[r²SCAN+rVV10] Y,Cl-codoped polar orthorhombic ZrO2 (Pca2₁) with Y on 6.25% of cation sites and Cl on 3.12% of anion sites, zero stress, one Zr30Y2O62Cl2 SQS supercell, coherent switching, oxygen moving across the cation planes, Pbcm pathway: volume per cation site at the transition state = 34.11 Å3, calculated electronic band gap (at the transition state) = 4.3 eV
[r²SCAN+rVV10] Sr,Mo-codoped polar orthorhombic HfO2 (Pca2₁) with 6.25% Sr and 6.25% Mo on the cation sites, zero pressure, one Hf28Sr2Mo2O64 SQS: V per cation = 33.68 Å3, d_polar, anion average, referenced to fluorite sites = 0.274 Å
[r²SCAN+rVV10] Y,Ta-codoped polar orthorhombic HfO2 (Pca2₁) with 6.25% Y and 6.25% Ta on the cation sites, (001) film, in-plane biaxial strain 0%, a single quasi-random Hf28Y2Ta2O64 configuration, best (lowest) unconstrained path found for reversing P in 32 f.u.: volume per cation site at the transition state = 33.29 Å3, calculated electronic band gap (at the transition state) = 4.3 eV
[r²SCAN+rVV10] tetragonal (P42/nmc) ZrO2 with Y on 6.25% of the cation sites and Mo on 3.12% of the cation sites, stress-free, one quasi-random Zr29Y2MoO64 cell: V per cation = 33.83 Å3